{"compound": "gas-phase oxidative addition Ru(acac)2(CO) + SiH4 → RuH(SiH3)(acac)2(CO)", "system": "acac: acetylacetonate", "method": "ωB97X-D3(BJ)", "Hirshfeld charge on the Ru in the first reactant [e]": 0.49, "Si-H distance (reacting bond in the second reactant) [Å]": 1.48, "Si-H Mayer bond order (reacting bond in the second reactant)": 0.96, "Hirshfeld charge on the Si in the second reactant [e]": 0.29}
{"compound": "the gas-phase reaction RuO4 + Si(OH)(OSiH3)3 → RuO3(OSi(OSiH3)3)(OH)", "system": "second reactant: a molecular model of a lone silanol; surface modeled: silica", "method": "ωB97X-D3(BJ)", "Hirshfeld charge on the Ru in the first reactant [e]": 1.07, "H-O distance (reacting bond in the second reactant) [Å]": 0.96, "H-O Mayer bond order (reacting bond in the second reactant)": 0.93}